Simulation summary

DFT (r2SCAN) gives LaPdGa2Si (Imm2) a ΔH_f of -0.8 eV per atom. DFT (r2SCAN) predicts that ZrAg2Zn3 (P4/mmm) has a product of resistivity and electron mean free path along the least favourable axis of 22.6 ×10⁻¹⁶ Ω m². hybrid DFT (HSE06) predicts that K2IrBr6 (Fm-3m) has a calculated band gap of 0.0 eV. DFT (r2SCAN) predicts that RhPt5 (C2/m) has a D(E_F) with spin-orbit interaction of 1.29 per eV per atom and a cohesive energy per atom with spin-orbit coupling (SOC) of 5.18 eV per atom. hybrid DFT (HSE06) predicts that DyPdSb (P63mc) (remark: 4f levels left out) has a calculated band gap of 0.0 eV. DFT (r2SCAN) gives MgZrAl (P-62m) a reflection dip wavelength λ_dip of 690 nm and a reflectivity at the dip of 54 %. r²SCAN shifted to the HSE06 gap gives K2CeUN4 (P2/m) a lowest photon energy with direct absorption coefficient α_dir ≥ 1 μm⁻¹ of 3.22 eV, a calculated absorption onset relative to the band gap of 0.56 eV, a lowest photon energy with direct absorption coefficient α_dir ≥ 10 μm⁻¹ of 3.38 eV, a coefficient of direct absorption for 589 nm light of 0.00 per μm and a limiting efficiency of a 0.5-micrometre-thick solar cell based on the direct absorption spectrum of 2.7 %. r²SCAN+U predicts that V2OF5 (C2) has a ΔH_f of -3.0 eV per atom.